ordered Ba2.5Sr0.5MgSi2O8 (P2, #3), (001) slab, alternative slab cut by r²SCAN (remark: may be polar) => surface energy 1.9 J/m2
Ti4In2O9 (P-1, #2) by r2SCAN+rVV10 => volume 14 Å³/atom
ZrTh3Li8Te12 (P2, #3) by r²SCAN => shear modulus 15 GPa, Young's modulus 39 GPa
Na3Co7O14 (Cm) by r2SCAN+U+rVV10 => bulk modulus 93 GPa
Ti2YCeLa2O10 (Pm, #6) by GGA-PBEsol => density 5.48 g/cm³, states at Fermi level 0.38 per eV per atom
SnBe4SrO7 (P63mc, #186) by r²SCAN => electronic permittivity 3.35
Sr12Bi11Cu12CmS36 (Pm, #6) by r²SCAN => formation energy -1.1 eV/atom
Cu21IrRh6Mg14 (P-1, #2) by r²SCAN => density 6.79 g/cm³, energy above competing phases 23 meV/atom, cohesive energy 3.67 eV/atom, states at Fermi level 0.45 per eV per atom
SnSc4O (C2/c, #15) by r²SCAN => density 4.49 g/cm³, energy above competing phases 111 meV/atom, cohesive energy 5.00 eV/atom, states at Fermi level 0.38 per eV per atom
CuScSb (P3m1, #156) by r²SCAN => net magnetic moment 0.0 μB/atom
HgIn16Ge7S32 (C2/m) by r2SCANh => density 4.66 g/cm³
Mo2RbO4 (P21/m, #11) by r²SCAN => volume 14 Å³/atom